Crystal & Symmetry & Functional & Result \\
\hline
Cs$_2$HgPb & P6$_3$/mmc, hexagonal & r2SCAN+rVV10 & mass per unit volume 6.37 g/cc; energy above the lowest-energy combination of other phases 69 meV per atom; cohesive energy (E$_{coh}$) 1.61 eV per atom; electronic density of states at the Fermi level N(E$_F$) 0.15 per eV per atom \\
Cr$_2$GeO$_6$ & P2$_1$, monoclinic & r2SCAN+U+rVV10 & mass per unit volume 5.37 g/cc; electronic density of states at the Fermi level N(E$_F$) 0.08 per eV per atom \\
InGaS2 & P63mc & r2SCAN+rVV10 & mass per unit volume 4.32 g/cc; energy above the lowest-energy combination of other phases 43 meV per atom; cohesive energy (E$_{coh}$) 3.66 eV per atom \\
LuAu2In & Fm-3m & r2SCAN & mass per unit volume 14.05 g/cc; energy above the lowest-energy combination of other phases 10 meV per atom; cohesive energy (E$_{coh}$) 4.12 eV per atom; electronic density of states at the Fermi level N(E$_F$) 0.39 per eV per atom \\